Ge3Si3C4 [Imm2] by PBEsol → DOS near EF (about ±0.2 eV) 0.138 states/eV per atom